DFT results

Within rev-vdW-DF2, an ordered monolayer of the phosphonic acid C18H39O3P (R-PO(OH)2 → RPO3* + H2, R = octadecyl) on clean Cu(111) (1-molecule cell, 3.64 molecules/nm²) (remark: not checked against measurements) is found to have a monolayer formation energy per molecule from the uncoated substrate and the vapor (negative values favorable) of -1.67 eV, a grafting energy per unit area from the vapour onto the ungrafted surface (negative = favourable) of -6.1 eV/nm² and a work function Φ of the uncoated substrate of 5.07 eV.